{"formula": "Co4 Fe5 Ga1", "sg": "P6₃/mmc, #194", "xc": "DFT-r2SCAN", "max. atomic moment [Bohr magnetons]": 3.05, "J_s [T]": 0.00, "Fermi-level spin polarization magnitude [%]": 0.0, "energetic preference for ferromagnetism over the lowest-lying alternative ordering [meV per magnetic atom]": -8}